Relaxed structures from a DFT study of Ti(OiPr)4 adsorbed on fluorinated rutile SnO2(110), with 4.7 terminal F and 4.7 bridging F per nm²

They can include metastable forms and reference structures, such as a clean host or a free molecule. Learned potentials proposed many of the starting structures, and made any amorphous part.

A slab (C12F32H28O116Sn64Ti), relaxed in r2SCAN+rVV10 with the first 104 atoms held:
253
Lattice="14.4465 0 0 -6.2327 11.8843 0 0 0 38" pbc="T T F"
F 0.001 -0.001 5
F 2.834 1.485 5
F 5.666 2.97 5
F 8.499 4.456 5
F -3.115 5.941 5
F -0.283 7.427 5
F 2.55 8.912 5
F 5.382 10.398 5
F 7.221 0.004 5.769
F 10.053 1.489 5.769
F -1.56 2.974 5.769
F 1.272 4.46 5.769
F 4.104 5.946 5.769
F 6.937 7.431 5.769
F -4.677 8.917 5.769
F -1.844 10.402 5.769
Sn -0.003 0.004 6.896
Sn 2.83 1.49 6.896
Sn 5.662 2.975 6.896
Sn 8.495 4.461 6.896
Sn -3.119 5.946 6.896
Sn -0.287 7.432 6.896
Sn 2.546 8.918 6.896
Sn 5.378 10.403 6.896
O 12.404 0.45 7.004
O 4.869 1.046 7.01
O 0.79 1.935 7.004
O 7.701 2.531 7.01
O 3.623 3.421 7.004
O 10.534 4.017 7.01
O 6.455 4.906 7.004
O -1.08 5.502 7.01
O 9.288 6.392 7.004
O 1.752 6.988 7.01
O -2.326 7.877 7.004
O 4.585 8.473 7.01
O 0.506 9.363 7.004
O 7.417 9.959 7.01
O 3.339 10.848 7.004
O -4.197 11.444 7.01
Sn 8.637 0.747 7.099
Sn 11.469 2.233 7.099
Sn -0.145 3.718 7.099
Sn 2.688 5.204 7.099
Sn 5.52 6.689 7.099
Sn 8.353 8.175 7.099
Sn -3.261 9.661 7.099
Sn -0.429 11.146 7.099
O 7.22 0.006 8.351
O 10.052 1.491 8.351
O -1.562 2.977 8.351
O 1.271 4.463 8.351
O 4.103 5.948 8.351
O 6.936 7.434 8.351
O -4.678 8.919 8.351
O -1.845 10.405 8.351
O -0.003 0.005 8.982
O 2.829 1.491 8.982
O 5.662 2.977 8.982
O 8.494 4.462 8.982
O -3.12 5.948 8.982
O -0.287 7.433 8.982
O 2.546 8.919 8.982
O 5.378 10.404 8.982
Sn 1.414 0.747 10.277
Sn 4.246 2.232 10.277
Sn 7.079 3.718 10.277
Sn 9.912 5.204 10.277
Sn -1.702 6.689 10.277
Sn 1.13 8.175 10.277
Sn 3.963 9.66 10.277
Sn 6.795 11.146 10.277
Sn 7.221 0.004 10.414
O 5.2 0.414 10.362
O 12.073 1.081 10.362
Sn 10.053 1.49 10.414
O 8.033 1.899 10.362
O 0.459 2.567 10.362
Sn -1.561 2.976 10.414
O 10.865 3.385 10.362
O 3.292 4.052 10.362
Sn 1.272 4.461 10.414
O -0.749 4.87 10.362
O 6.125 5.538 10.362
Sn 4.104 5.947 10.414
O 2.084 6.356 10.362
O 8.957 7.024 10.362
Sn 6.937 7.432 10.414
O 4.916 7.842 10.362
O -2.657 8.509 10.362
Sn -4.677 8.918 10.414
O 7.749 9.327 10.362
O 0.176 9.995 10.362
Sn -1.845 10.403 10.414
O -3.865 10.813 10.362
O 3.008 11.48 10.362
O -0.003 0.005 11.594
O 2.83 1.49 11.594
O 5.662 2.976 11.594
O 8.495 4.461 11.594
O -3.119 5.947 11.594
O -0.286 7.433 11.594
O 2.546 8.918 11.594
O 5.378 10.404 11.594
O 4.09 5.95 12.448
O 6.954 7.423 12.447
O 0.993 11.866 12.45
O 10.055 1.501 12.45
O 12.886 2.964 12.453
O 1.282 4.454 12.452
O 9.762 8.913 12.452
O -1.841 10.411 12.451
Sn 14.442 0.005 13.627
Sn 2.832 1.486 13.626
O 7.678 2.559 13.649
Sn 5.662 2.977 13.628
Sn 8.494 4.454 13.603
O -1.087 5.527 13.645
Sn 2.545 8.921 13.613
Sn 5.381 10.397 13.63
O 12.42 0.411 13.689
O 4.853 1.08 13.681
O 0.812 1.899 13.683
O 3.639 3.384 13.693
O 10.523 4.06 13.717
O 6.472 4.872 13.664
Sn -3.094 5.956 13.687
O 9.318 6.347 13.736
Sn 5.52 6.691 13.746
O 1.723 7.026 13.728
Sn -0.304 7.417 13.702
O -2.304 7.851 13.661
O 4.563 8.507 13.655
O 0.519 9.313 13.741
O 7.403 9.994 13.683
O 3.363 10.816 13.676
O -4.218 11.479 13.673
Sn 8.639 0.748 13.758
Sn 11.47 2.233 13.772
Sn -0.142 3.716 13.757
Sn 2.682 5.203 13.771
Sn 8.358 8.171 13.782
Sn -3.263 9.661 13.753
Sn -0.427 11.144 13.771
O 4.106 5.953 15.044
O 6.898 7.468 15.043
O 7.228 0.015 15.053
O 10.043 1.501 15.06
O -1.552 2.986 15.06
O 1.249 4.479 15.068
O -4.657 8.915 15.061
O -1.852 10.395 15.054
O 8.467 4.396 15.641
O 14.438 0.012 15.685
O 2.836 1.469 15.684
O 5.67 2.973 15.688
O 2.586 8.934 15.665
O 5.385 10.378 15.693
O -2.998 5.976 15.771
O -0.364 7.353 15.82
Sn 9.899 5.206 16.769
Sn 1.142 8.186 16.837
Sn 1.419 0.732 16.932
Sn 4.246 2.226 16.927
O 8.924 7.001 16.899
Sn 6.801 11.139 16.936
O 5.194 0.461 17.007
O 12.079 1.023 16.988
O 0.498 2.531 17.016
Sn 7.073 3.714 16.951
O 3.311 4.003 16.997
O 6.157 5.504 16.974
Sn 3.971 9.667 16.954
O 0.191 9.989 17.005
O -3.904 10.821 16.995
O 3.032 11.451 17.044
Sn 7.224 0.008 17.135
Sn 10.055 1.498 17.146
O 8.015 1.934 17.06
Sn 12.897 2.942 17.128
O 10.865 3.418 17.052
Sn 1.279 4.463 17.147
Sn 4.121 5.925 17.113
O 2.099 6.385 17.054
Sn 6.93 7.438 17.128
O 4.889 7.869 17.077
Sn 9.777 8.884 17.146
O 7.732 9.367 17.053
Sn -1.846 10.409 17.12
O -0.772 4.877 17.217
O -2.607 8.472 17.192
Sn -1.693 6.675 17.469
F 8.506 4.484 18.203
F 2.541 8.933 18.236
F 0 0.011 18.27
F 2.828 1.485 18.265
F 5.652 2.977 18.277
F 10.911 6.032 18.257
F 5.383 10.408 18.286
F -0.006 7.655 18.385
F 7.224 0.008 19.044
F 12.96 2.674 19.019
F 4.288 5.761 19.006
F 6.96 7.393 19.033
F -2.025 10.672 18.992
F 10.075 1.49 19.052
F 1.394 4.434 19.056
F 9.724 8.858 19.052
H 11.972 4.585 19.519
O -1.604 6.464 19.657
H 2.678 6.792 19.933
C -2.212 5.273 20.316
H 10.282 6.218 20.462
H -0.27 4.365 20.603
H -0.553 11.33 20.643
O -0.463 9.316 20.702
H 2.564 9.109 20.843
C 2.489 6.957 20.994
Ti -0.553 7.575 20.998
C 10.982 5.657 21.079
O 1.076 6.934 21.147
C -1.176 4.566 21.17
H 4.118 8.334 21.208
H -2.809 10.418 21.203
H 10.489 4.742 21.413
C 3.044 8.306 21.404
C -0.668 10.556 21.401
H -1.599 3.61 21.48
H 2.639 4.863 21.456
H 4.159 5.758 21.598
C 3.084 5.805 21.777
H -3.223 6.259 21.954
C -2.069 10.608 21.98
H 1.399 10.744 21.998
H -0.926 5.127 22.07
H -2.253 11.599 22.4
H 2.881 8.481 22.471
C 0.411 10.723 22.454
O -1.316 7.44 22.604
H 2.91 5.943 22.847
H -2.188 9.869 22.773
H 0.26 11.663 22.989
H 0.37 9.904 23.178
H 0.617 5.953 23.706
H -1.853 6.022 23.949
C -1.281 6.962 23.94
H 0.736 7.598 24.34
C 0.146 6.679 24.368
H -2.983 8.175 24.484
C -1.975 7.965 24.844
H -1.415 8.901 24.874
H 0.162 6.287 25.387
H -2.044 7.57 25.859

A slab (C12F32H28O116Sn64Ti, net moment 0.1 μB), relaxed in r2SCAN+rVV10 with the first 104 atoms held:
253
Lattice="14.4465 0 0 -6.2327 11.8843 0 0 0 38" pbc="T T F"
F 0.001 -0.001 5
F 2.834 1.485 5
F 5.666 2.97 5
F 8.499 4.456 5
F -3.115 5.941 5
F -0.283 7.427 5
F 2.55 8.912 5
F 5.382 10.398 5
F 7.221 0.004 5.769
F 10.053 1.489 5.769
F -1.56 2.974 5.769
F 1.272 4.46 5.769
F 4.104 5.946 5.769
F 6.937 7.431 5.769
F -4.677 8.917 5.769
F -1.844 10.402 5.769
Sn -0.003 0.004 6.896
Sn 2.83 1.49 6.896
Sn 5.662 2.975 6.896
Sn 8.495 4.461 6.896
Sn -3.119 5.946 6.896
Sn -0.287 7.432 6.896
Sn 2.546 8.918 6.896
Sn 5.378 10.403 6.896
O 12.404 0.45 7.004
O 4.869 1.046 7.01
O 0.79 1.935 7.004
O 7.701 2.531 7.01
O 3.623 3.421 7.004
O 10.534 4.017 7.01
O 6.455 4.906 7.004
O -1.08 5.502 7.01
O 9.288 6.392 7.004
O 1.752 6.988 7.01
O -2.326 7.877 7.004
O 4.585 8.473 7.01
O 0.506 9.363 7.004
O 7.417 9.959 7.01
O 3.339 10.848 7.004
O -4.197 11.444 7.01
Sn 8.637 0.747 7.099
Sn 11.469 2.233 7.099
Sn -0.145 3.718 7.099
Sn 2.688 5.204 7.099
Sn 5.52 6.689 7.099
Sn 8.353 8.175 7.099
Sn -3.261 9.661 7.099
Sn -0.429 11.146 7.099
O 7.22 0.006 8.351
O 10.052 1.491 8.351
O -1.562 2.977 8.351
O 1.271 4.463 8.351
O 4.103 5.948 8.351
O 6.936 7.434 8.351
O -4.678 8.919 8.351
O -1.845 10.405 8.351
O -0.003 0.005 8.982
O 2.829 1.491 8.982
O 5.662 2.977 8.982
O 8.494 4.462 8.982
O -3.12 5.948 8.982
O -0.287 7.433 8.982
O 2.546 8.919 8.982
O 5.378 10.404 8.982
Sn 1.414 0.747 10.277
Sn 4.246 2.232 10.277
Sn 7.079 3.718 10.277
Sn 9.912 5.204 10.277
Sn -1.702 6.689 10.277
Sn 1.13 8.175 10.277
Sn 3.963 9.66 10.277
Sn 6.795 11.146 10.277
Sn 7.221 0.004 10.414
O 5.2 0.414 10.362
O 12.073 1.081 10.362
Sn 10.053 1.49 10.414
O 8.033 1.899 10.362
O 0.459 2.567 10.362
Sn -1.561 2.976 10.414
O 10.865 3.385 10.362
O 3.292 4.052 10.362
Sn 1.272 4.461 10.414
O -0.749 4.87 10.362
O 6.125 5.538 10.362
Sn 4.104 5.947 10.414
O 2.084 6.356 10.362
O 8.957 7.024 10.362
Sn 6.937 7.432 10.414
O 4.916 7.842 10.362
O -2.657 8.509 10.362
Sn -4.677 8.918 10.414
O 7.749 9.327 10.362
O 0.176 9.995 10.362
Sn -1.845 10.403 10.414
O -3.865 10.813 10.362
O 3.008 11.48 10.362
O -0.003 0.005 11.594
O 2.83 1.49 11.594
O 5.662 2.976 11.594
O 8.495 4.461 11.594
O -3.119 5.947 11.594
O -0.286 7.433 11.594
O 2.546 8.918 11.594
O 5.378 10.404 11.594
O 7.222 0 12.455
O 10.057 1.489 12.457
O -1.559 2.974 12.459
O 1.274 4.458 12.459
O 4.104 5.947 12.459
O 6.939 7.428 12.459
O -4.677 8.915 12.459
O -1.845 10.399 12.457
Sn -0.001 0.001 13.627
Sn 2.832 1.49 13.63
Sn 5.664 2.972 13.633
Sn 8.494 4.459 13.629
Sn -3.117 5.943 13.627
Sn -0.286 7.431 13.629
Sn 2.548 8.915 13.628
Sn 5.379 10.403 13.63
O 12.426 0.412 13.699
O 4.852 1.078 13.689
O 0.811 1.896 13.704
O 7.684 2.564 13.689
O 3.645 3.383 13.7
O 10.514 4.049 13.695
O 6.474 4.867 13.7
O -1.096 5.537 13.692
O 9.309 6.354 13.704
O 1.734 7.022 13.697
O -2.307 7.839 13.697
O 4.568 8.508 13.695
O 0.528 9.326 13.7
O 7.398 9.992 13.694
O 3.358 10.811 13.698
O -4.212 11.479 13.695
Sn 8.639 0.747 13.763
Sn 11.472 2.232 13.772
Sn -0.143 3.717 13.773
Sn 2.689 5.202 13.774
Sn 5.521 6.688 13.774
Sn 8.353 8.173 13.774
Sn -3.261 9.658 13.773
Sn -0.429 11.144 13.765
O 7.219 0.01 15.067
O 10.052 1.483 15.074
O -1.566 2.983 15.076
O 1.271 4.462 15.076
O 4.103 5.95 15.077
O 6.936 7.434 15.077
O -4.681 8.928 15.077
O -1.84 10.401 15.075
O 2.844 1.481 15.701
O 5.673 2.953 15.708
O 8.493 4.446 15.699
O -3.106 5.932 15.697
O -0.287 7.433 15.702
O 2.552 8.913 15.701
O 5.376 10.404 15.704
O 8.217 11.87 15.698
Sn 1.414 0.744 16.933
Sn 9.914 5.202 16.93
Sn 1.134 8.168 16.941
Sn 6.798 11.14 16.95
O 12.099 1.041 17.045
Sn 4.251 2.227 16.966
O 0.474 2.526 17.048
Sn 7.079 3.713 16.961
Sn -1.699 6.683 16.951
O 8.981 6.988 17.048
O -2.64 8.463 17.039
Sn 3.965 9.654 16.951
Sn 7.217 0.012 17.134
O 5.182 0.435 17.081
Sn 10.062 1.478 17.148
O 8.024 1.928 17.076
O 10.84 3.411 17.08
O 3.315 4.013 17.055
O -0.763 4.903 17.073
O 6.143 5.498 17.055
O 2.065 6.384 17.066
O 4.902 7.874 17.073
O 7.731 9.357 17.075
O 0.216 9.966 17.069
O -3.869 10.848 17.088
O 3.012 11.434 17.08
Sn -1.56 2.973 17.157
Sn 1.277 4.452 17.157
Sn 4.106 5.941 17.159
Sn 6.941 7.424 17.157
Sn -4.675 8.915 17.158
Sn -1.836 10.386 17.151
F 0.003 0.005 18.283
F 2.802 1.515 18.274
F 5.655 2.99 18.286
F 8.495 4.491 18.272
F 11.323 5.941 18.283
F -0.284 7.439 18.287
F 2.544 8.904 18.288
F 5.377 10.406 18.291
F 7.201 0.066 19.073
F 10.113 1.396 19.056
F 12.875 2.962 19.062
F 1.287 4.428 19.062
F 4.104 5.948 19.064
F 6.957 7.397 19.064
F -4.658 8.913 19.064
F -1.77 10.26 19.054
H 3.104 0.134 20.147
H 9.389 3.442 20.156
H 3.315 11.08 20.193
O 4.935 0.959 20.403
O 7.653 2.455 20.419
H 1.151 9.878 20.397
H 7.576 5.077 20.648
H 2.844 2.543 20.744
H 3.581 9.382 20.684
C 3.688 0.558 20.969
C 8.687 3.236 20.977
C 3.166 10.347 20.987
Ti 6.593 1.113 21.151
C 1.681 10.203 21.302
C 2.973 1.784 21.517
C 8.104 4.566 21.454
H -1.815 10.509 21.561
H 9.819 1.546 21.676
O 1.176 11.468 21.668
H 8.906 5.215 21.811
H 1.986 1.507 21.893
H 3.701 10.689 21.876
C -2.354 11.348 22.003
C 9.444 2.496 22.062
H 1.775 8.223 22.143
H 3.553 2.22 22.333
H 7.402 4.379 22.268
H -3.326 10.987 22.347
H 10.295 3.092 22.397
C 1.424 9.217 22.427
H 0.357 9.158 22.647
O 6.193 1.836 22.75
H 8.797 2.301 22.92
H -1.8 11.716 22.87
H 1.951 9.528 23.331
C 6.012 1.766 24.146
H 4.939 1.584 24.314
H 5.788 3.909 24.292
H 0.302 11.557 24.273
H 7.878 0.775 24.581
H 7.427 3.323 24.629
C 6.808 0.619 24.74
C 6.364 3.112 24.762
H 6.622 0.55 25.813
H 6.144 3.103 25.83

A slab (C12F32H28O116Sn64Ti, net moment 0.2 μB), relaxed in r2SCAN+rVV10 with the first 104 atoms held:
253
Lattice="14.4465 0 0 -6.2327 11.8843 0 0 0 38" pbc="T T F"
F 0.001 -0.001 5
F 2.834 1.485 5
F 5.666 2.97 5
F 8.499 4.456 5
F -3.115 5.941 5
F -0.283 7.427 5
F 2.55 8.912 5
F 5.382 10.398 5
F 7.221 0.004 5.769
F 10.053 1.489 5.769
F -1.56 2.974 5.769
F 1.272 4.46 5.769
F 4.104 5.946 5.769
F 6.937 7.431 5.769
F -4.677 8.917 5.769
F -1.844 10.402 5.769
Sn -0.003 0.004 6.896
Sn 2.83 1.49 6.896
Sn 5.662 2.975 6.896
Sn 8.495 4.461 6.896
Sn -3.119 5.946 6.896
Sn -0.287 7.432 6.896
Sn 2.546 8.918 6.896
Sn 5.378 10.403 6.896
O 12.404 0.45 7.004
O 4.869 1.046 7.01
O 0.79 1.935 7.004
O 7.701 2.531 7.01
O 3.623 3.421 7.004
O 10.534 4.017 7.01
O 6.455 4.906 7.004
O -1.08 5.502 7.01
O 9.288 6.392 7.004
O 1.752 6.988 7.01
O -2.326 7.877 7.004
O 4.585 8.473 7.01
O 0.506 9.363 7.004
O 7.417 9.959 7.01
O 3.339 10.848 7.004
O -4.197 11.444 7.01
Sn 8.637 0.747 7.099
Sn 11.469 2.233 7.099
Sn -0.145 3.718 7.099
Sn 2.688 5.204 7.099
Sn 5.52 6.689 7.099
Sn 8.353 8.175 7.099
Sn -3.261 9.661 7.099
Sn -0.429 11.146 7.099
O 7.22 0.006 8.351
O 10.052 1.491 8.351
O -1.562 2.977 8.351
O 1.271 4.463 8.351
O 4.103 5.948 8.351
O 6.936 7.434 8.351
O -4.678 8.919 8.351
O -1.845 10.405 8.351
O -0.003 0.005 8.982
O 2.829 1.491 8.982
O 5.662 2.977 8.982
O 8.494 4.462 8.982
O -3.12 5.948 8.982
O -0.287 7.433 8.982
O 2.546 8.919 8.982
O 5.378 10.404 8.982
Sn 1.414 0.747 10.277
Sn 4.246 2.232 10.277
Sn 7.079 3.718 10.277
Sn 9.912 5.204 10.277
Sn -1.702 6.689 10.277
Sn 1.13 8.175 10.277
Sn 3.963 9.66 10.277
Sn 6.795 11.146 10.277
Sn 7.221 0.004 10.414
O 5.2 0.414 10.362
O 12.073 1.081 10.362
Sn 10.053 1.49 10.414
O 8.033 1.899 10.362
O 0.459 2.567 10.362
Sn -1.561 2.976 10.414
O 10.865 3.385 10.362
O 3.292 4.052 10.362
Sn 1.272 4.461 10.414
O -0.749 4.87 10.362
O 6.125 5.538 10.362
Sn 4.104 5.947 10.414
O 2.084 6.356 10.362
O 8.957 7.024 10.362
Sn 6.937 7.432 10.414
O 4.916 7.842 10.362
O -2.657 8.509 10.362
Sn -4.677 8.918 10.414
O 7.749 9.327 10.362
O 0.176 9.995 10.362
Sn -1.845 10.403 10.414
O -3.865 10.813 10.362
O 3.008 11.48 10.362
O -0.003 0.005 11.594
O 2.83 1.49 11.594
O 5.662 2.976 11.594
O 8.495 4.461 11.594
O -3.119 5.947 11.594
O -0.286 7.433 11.594
O 2.546 8.918 11.594
O 5.378 10.404 11.594
O 7.222 0.006 12.459
O 10.054 1.492 12.46
O -1.561 2.976 12.46
O 1.272 4.461 12.46
O 4.103 5.947 12.46
O 6.935 7.432 12.459
O 9.768 8.919 12.457
O -1.844 10.405 12.457
Sn -0.003 0.005 13.629
Sn 2.83 1.491 13.629
Sn 5.662 2.976 13.629
Sn 8.495 4.461 13.628
Sn -3.118 5.947 13.628
Sn -0.287 7.433 13.628
Sn 2.547 8.918 13.628
Sn 5.379 10.404 13.629
O 12.424 0.414 13.697
O 4.85 1.081 13.698
O 0.81 1.899 13.699
O 7.683 2.567 13.699
O 3.643 3.385 13.697
O 10.515 4.053 13.701
O 6.474 4.87 13.697
O -1.098 5.538 13.697
O 9.307 6.356 13.696
O 1.733 7.024 13.7
O -2.307 7.843 13.692
O 4.567 8.509 13.699
O 0.526 9.327 13.696
O 7.399 9.994 13.698
O 3.359 10.812 13.697
O -4.215 11.48 13.698
Sn 8.639 0.748 13.773
Sn 11.47 2.233 13.775
Sn -0.144 3.719 13.774
Sn 2.688 5.204 13.775
Sn 5.52 6.689 13.773
Sn 8.351 8.174 13.769
Sn -3.261 9.661 13.765
Sn -0.426 11.147 13.769
O 7.221 0.003 15.077
O 10.054 1.489 15.079
O -1.559 2.973 15.079
O 1.273 4.459 15.079
O 4.106 5.946 15.079
O 6.94 7.429 15.076
O -4.675 8.917 15.071
O -1.844 10.4 15.071
O -0.003 0.004 15.703
O 2.831 1.492 15.702
O 5.661 2.977 15.702
O 8.491 4.464 15.7
O -3.119 5.955 15.699
O -0.293 7.438 15.7
O 2.547 8.921 15.7
O 5.379 10.407 15.702
Sn 1.413 0.75 16.944
Sn 4.246 2.235 16.949
Sn 7.077 3.719 16.947
Sn 9.913 5.203 16.939
Sn 1.13 8.173 16.94
Sn 3.964 9.663 16.945
Sn 6.794 11.148 16.95
Sn -1.703 6.689 16.953
O 5.181 0.449 17.065
O 12.093 1.046 17.071
O 8.011 1.934 17.068
O 0.478 2.532 17.073
O 10.845 3.42 17.058
O 3.311 4.017 17.072
O -0.766 4.905 17.059
O 6.143 5.503 17.071
O 2.066 6.392 17.06
O 8.98 6.991 17.074
O 4.901 7.879 17.067
O -2.641 8.475 17.08
Sn -4.679 8.922 17.142
O 7.729 9.362 17.059
O 0.193 9.958 17.068
Sn -1.843 10.404 17.142
O -3.881 10.851 17.062
O 3.026 11.446 17.07
Sn 7.221 0.006 17.155
Sn 10.053 1.491 17.16
Sn -1.562 2.978 17.16
Sn 1.271 4.463 17.16
Sn 4.104 5.948 17.16
Sn 6.936 7.433 17.154
F 0.003 -0.001 18.291
F 2.83 1.485 18.29
F 5.663 2.973 18.291
F 8.494 4.464 18.284
F 11.33 5.932 18.278
F -0.281 7.424 18.279
F 2.548 8.923 18.282
F 5.38 10.402 18.29
F 10.042 1.504 19.065
F 12.875 2.987 19.066
F 1.271 4.475 19.066
F 4.099 5.966 19.066
F 6.965 7.431 19.065
F -4.699 8.969 19.055
F -1.846 10.412 19.055
F 0.973 11.867 19.065
H 9.331 6.637 19.843
H 0.378 9.43 19.855
H -3.997 11.137 19.977
H 10.561 4.541 20.521
H 1.301 7.152 20.455
C 9.675 6.493 20.879
H 2.412 8.459 20.903
C 0.337 9.051 20.887
H 4.129 0.434 20.975
H 8.852 4.503 20.997
O -3.498 7.091 20.96
O -0.92 8.424 21.032
H 2.701 1.48 21.055
C 1.434 8.02 21.103
C -3.979 11.258 21.065
H 0.387 0.439 21.181
C 9.807 5.003 21.161
H 8.438 10.562 21.27
C 3.143 0.553 21.424
H 8.614 8.249 21.524
O -3.416 10.073 21.601
H -0.357 10.951 21.622
C -5.398 11.411 21.581
H 7.691 6.751 21.677
Ti -2.597 8.498 21.679
H 1.397 10.758 21.665
C 8.682 7.193 21.787
C 0.448 10.243 21.819
H 1.421 7.675 22.14
H 10.102 4.848 22.202
H 3.25 0.628 22.508
H -2.036 5.494 22.74
H -5.403 11.47 22.671
H -0.511 6.381 22.762
H 9.002 7.106 22.829
H 0.386 9.91 22.859
C -1.296 5.963 23.393
O -2.479 8.087 23.466
H -0.857 5.192 24.029
C -1.949 7.038 24.241
H 10.624 6.014 24.51
H -1.189 7.499 24.894
C -3.059 6.489 25.13
H -3.523 7.29 25.705
H -2.656 5.744 25.818

The free adsorbate (C12H28O4Ti), relaxed in r2SCAN+rVV10:
45
C12H28O4Ti
Ti -0.03 0.018 -0.282
C -2.481 3.325 -0.172
C -1.407 2.594 -0.957
C -0.358 3.538 -1.523
O -0.781 1.656 -0.102
H -3.206 2.617 0.233
H -2.029 3.867 0.661
H -3.008 4.039 -0.808
H -1.88 2.048 -1.788
H 0.134 4.075 -0.71
H 0.397 2.979 -2.077
H -0.813 4.267 -2.196
C -1.962 -3.079 -0.783
C -2.231 -1.722 -1.409
C -3.333 -0.965 -0.684
O -1.042 -0.956 -1.421
H -1.151 -3.586 -1.306
H -1.675 -2.952 0.264
H -2.853 -3.709 -0.824
H -2.522 -1.862 -2.459
H -3.491 0.012 -1.143
H -4.273 -1.52 -0.718
H -3.058 -0.815 0.363
C 1.558 -2.579 1.507
C 0.759 -1.531 2.265
C -0.215 -2.149 3.253
O 0.039 -0.718 1.362
H 2.155 -3.183 2.193
H 0.882 -3.241 0.961
H 2.228 -2.103 0.789
H 1.454 -0.878 2.813
H -0.91 -2.809 2.73
H -0.789 -1.372 3.757
H 0.319 -2.734 4.004
C 3.989 0.106 -1.245
C 2.784 0.965 -0.904
C 2.884 1.574 0.486
O 1.616 0.174 -1.011
H 4.902 0.704 -1.238
H 3.871 -0.341 -2.232
H 4.096 -0.697 -0.513
H 2.704 1.775 -1.643
H 3.765 2.214 0.568
H 1.999 2.173 0.707
H 2.964 0.781 1.234
